Simulation summary

- Al2Ga2RhRu3Ta4 (Imm2): r2SCAN meta-GGA density of states within about 0.4 eV of the Fermi level 0.461 states/eV per atom, shear modulus (Hill average) 66.69 GPa, Young's modulus (Hill average) 181.5 GPa, Poisson's ratio (Hill average) 0.361, longitudinal speed of sound in a polycrystal 5.030 km/s, transverse speed of sound in a polycrystal 2.347 km/s
- Sn2Cu3Ag3 (P4mm), Cd_Sn defect (next to 4 Ag and 8 Cu), 1 in 8: DFT (PBEsol) density of states within about 0.4 eV of the Fermi level 0.266 states/eV per atom
- CoTiGe (P31m), Cd_Ti defect, 1 in 9: AM05 density of states within about 0.4 eV of the Fermi level 0.805 states/eV per atom, net spin moment of the cell 0.001 μB, largest spin moment on one atom 0.002 μB
- Ag3Y3Cd5Mg (Imm2): DFT (PBEsol) density of states within about 0.4 eV of the Fermi level 0.426 states/eV per atom, shear modulus (Hill average) 26.11 GPa, Young's modulus (Hill average) 70.06 GPa, highest zone-centre vibration of the computed cell 239.7 cm⁻¹, energy of mixing from Mg2YAg and Cd2YAg in the F-43m structure 3.682 meV/atom, Poisson's ratio (Hill average) 0.342
- Pd2LuSi2 (I4/mmm): optB88-vdW density of states within about 0.4 eV of the Fermi level 0.474 states/eV per atom
- Sn2Zn (Fm-3m), Li_Zn defect, 1 in 8: HSE06 hybrid DFT (remark: doubtful) density of states within about 0.4 eV of the Fermi level 0.287 states/eV per atom
- RuTiBa2O6 (Cmmm), La_Ba defect, 1 in 6: r2SCAN meta-GGA density of states within about 0.4 eV of the Fermi level 0.193 states/eV per atom, spin polarisation near the Fermi level -83.21 %, net spin moment of the cell 5 μB, largest spin moment on one atom 1.087 μB
- Ti8CN4 (R-3m), V_Ti (q = 0) defect (4-fold site), 26-atom cell: HSEsol density of states within about 0.4 eV of the Fermi level 0.372 states/eV per atom
- PbNi9Ge2 (P-3m1): optPBE-vdW (remark: doubtful: the average over energy may be far from the value at the Fermi level itself, and can even change the other way) density of states within about 0.4 eV of the Fermi level 0.782 states/eV per atom
- PdTiGe (P-62m), Ag_Ge defect (next to 6 Pd and 3 Ti), 1 in 9: DFT (PBEsol) (remark: doubtful: the average over energy may be far from the value at the Fermi level itself, and can even change the other way) density of states within about 0.4 eV of the Fermi level 0.677 states/eV per atom
- Co3Fe5B8 (Pmm2), C_B defect (site 6 of 8), 6.25% C: r2SCAN meta-GGA (remark: doubtful) density of states within about 0.4 eV of the Fermi level 0.557 states/eV per atom, spin polarisation near the Fermi level -20.76 %, net spin moment of the cell 10.65 μB, largest spin moment on one atom 1.744 μB
- Al4CuNiWRu (Fmm2): BLYP density of states within about 0.4 eV of the Fermi level 0.354 states/eV per atom
- Pt9Y2Sb (P4/mmm), As_Sb defect, 1 in 4: DFT (PBEsol) density of states within about 0.4 eV of the Fermi level 0.508 states/eV per atom
- famatinite-type Cu3AsSe4, Sc_Cu defect (site 1 of 2), 1 in 12: HSE06 hybrid DFT density of states within about 0.4 eV of the Fermi level 0.196 states/eV per atom
- D019 Co3W (P63/mmc), Mo_Co defect, 1 in 18: DFT (PBEsol) density of states within about 0.4 eV of the Fermi level 0.977 states/eV per atom, net spin moment of the cell 0.000 μB, largest spin moment on one atom 0.000 μB
- Ga2Pd4HfSc (P-6m2), W_Hf defect, 1 in 4: DFT (PBEsol) density of states within about 0.4 eV of the Fermi level 0.544 states/eV per atom
- Sn4Au3AgLa2 (P-4m2), V_Sn (q = 0) defect (site 1 of 3), 30-atom cell: HISS density of states within about 0.4 eV of the Fermi level 0.293 states/eV per atom
- Sn4Au3Ba2As (P-4m2): HSE03 density of states within about 0.4 eV of the Fermi level 0.356 states/eV per atom
- Al2Ta2Ti3C3 (R3m): r2SCAN+SOC density of states within about 0.4 eV of the Fermi level 0.322 states/eV per atom
- ReUB3 (P63/mmc): LDA+SOC density of states within about 0.4 eV of the Fermi level 0.677 states/eV per atom
- Cu2BaSi (R-3m): HSE06 hybrid DFT density of states within about 0.4 eV of the Fermi level 0.322 states/eV per atom
- CuBaSi (P-6m2): DFT-LDA density of states within about 0.4 eV of the Fermi level 0.743 states/eV per atom
- Sc3ZrSb2 (P-4m2), neutral Sc-on-Zr antisite, 24-atom cell: MVS density of states within about 0.4 eV of the Fermi level 0.749 states/eV per atom
- W3NbSe7Te (P3m1): rVV10 density of states within about 0.4 eV of the Fermi level 0.305 states/eV per atom